At the DFT-r2SCAN level, cubic Al2Nb3C (P4_132) shows a permittivity at 633 nm (ε1) of 0.96 and a permittivity at 633 nm (ε2) of 27.
At the DFT-r2SCAN level, hexagonal ZrS (P6_3/mmc) shows a permittivity at 633 nm (ε1) of -2.6 and a permittivity at 633 nm (ε2) of 18.
According to DFT-r2SCAN, tetragonal Ir2Mg2SrB (P4/mmm) has a permittivity at 633 nm (ε1) of 1.1 and a permittivity at 633 nm (ε2) of 10.
At the DFT-r2SCAN level, RhPdPtSb (P4/nmm) shows a permittivity at 633 nm (ε1) of -4.3 and a permittivity at 633 nm (ε2) of 19.
At the DFT-r2SCAN level, tetragonal Ga3MgSr (I-4m2) shows a permittivity at 633 nm (ε1) of 3.3 and a permittivity at 633 nm (ε2) of 28.
According to DFT-r2SCAN, orthorhombic Zn2Rh3Ge (Cmmm) has a permittivity at 633 nm (ε1) of 3.8 and a permittivity at 633 nm (ε2) of 18.
According to r2SCAN+rVV10, rhombohedral MgY2P (R-3m) has a permittivity at 633 nm (ε1) of 5.9 and a permittivity at 633 nm (ε2) of 8.0.
At the DFT-r2SCAN level, tetragonal Mo3V4Ti (P4/mmm) shows a permittivity at 633 nm (ε1) of -0.19 and a permittivity at 633 nm (ε2) of 28.